Crystal	Symmetry	System	Theory	Result	measured
CY2 electride	No. 166	-0.8% (0001) biaxial strain	r2SCAN	a-axis lattice constant 3.589 angstrom; cell length c 18.44 angstrom; density ρ 4.596 g/cm^3; average nearest-neighbor distance 2.474 angstrom; shortest C nearest-neighbour distance 2.474 angstrom; d_max from C to its first coordination shell 2.474 angstrom	unstrained CY2 (anti-CdCl2 type, R-3m): a = 3.617, c = 17.96 Å
PbSc2	No. 194	-	PBEsol	a-axis lattice constant 5.052 angstrom; cell length c 6.155 angstrom; density ρ 7.253 g/cm^3; average nearest-neighbor distance 2.970 angstrom; average nearest-neighbor distance around Sc (CN = 11) 3.206 angstrom	-